Simulation summary

When an In atom (with a share of the trapped electrons; neighbours O at 2.17, 2.19, 2.26, 2.30 and 2.31 Å; nearest metal In at 2.97 Å; 3.21 Å from the defect) at interstitial H (charge -1; as a hydroxyl; nearest metals Ga at 2.5 Å, Ga at 2.5 Å, Ga at 2.8 Å, Ga at 2.9 Å and In at 3.0 Å) in InGaZnO4 (amorphous) is calculated with LAK ΔSCF on r2SCAN geometries (remark: not checked against measurements; a learned potential made the glass; metals trap two of the electrons, and in HSE06 such forms are almost never as stable as charge +1; includes a lasting rearrangement of the glass; without the cell's charged background, about 0.2 eV higher per unit of positive charge), the ΔBE(In 3d) relative to the In mean in the defect-free film is -0.16 eV.